Calculated properties

Calculations on monoclinic SnSi2O6 (space group C2) with rigid-ion Morse (force field) yield a cell volume per atom of 14.8 Å³/atom.
With PET-OMat-S (machine-learned potential), we obtain for cubic ordered Ta0.25Nb0.75C (space group Pm-3m) a cell volume per atom of 11.4 Å³/atom.